Calculated properties

Calculations on an isolated slab with 4 metal-atom layers built from bulk P42/nmc HfO2 in the (110) orientation (pristine surface, fixed symmetry, indexed using lattice parameters 3.6, 3.6 and 5.2 Å) with r2SCAN+rVV10 (remark: not checked against measurements; keeps its phase only while its symmetry is held) yield an average net cation charge from Bader analysis in cation layer 1 from the surface, mean of both surfaces of 2.59 e and an average net cation charge from Bader analysis in cation layer 2 from the surface, mean of both surfaces of 2.66 e.

Calculations on an isolated slab with 5 metal-atom layers built from bulk P42/nmc ZrO2 in the (101) orientation (Miller indices referred to a 3.6 × 3.6 × 5.2 Å cell, under -1.5% biaxial strain, clean surfaces) with r2SCAN+rVV10 (remark: not checked against measurements) yield an average net cation charge from Bader analysis in cation layer 1 from the surface, mean of both surfaces of 2.67 e, an average net cation charge from Bader analysis in cation layer 2 from the surface, mean of both surfaces of 2.70 e and an average net cation charge from Bader analysis in cation layer 3 from the surface, mean of both surfaces of 2.69 e.

Calculations on an isolated slab with 8 metal-atom layers built from bulk P42/nmc Hf0.5Zr0.5O2 in the (112) orientation (indices based on a 3.6 × 3.6 × 5.2 Å unit cell, layered Hf/Zr ordering, 3 adsorbed H2O per face, 37 Å² surface cell) with r2SCAN+rVV10 (remark: not checked against measurements; it may have no barrier to the lower form; only metastable) yield an average net cation charge from Bader analysis in cation layer 1 from the surface, mean of both surfaces of 2.68 e, an average net cation charge from Bader analysis in cation layer 2 from the surface, mean of both surfaces of 2.68 e, an average net cation charge from Bader analysis in cation layer 3 from the surface, mean of both surfaces of 2.68 e and an average net cation charge from Bader analysis in cation layer 4 from the surface, mean of both surfaces of 2.68 e.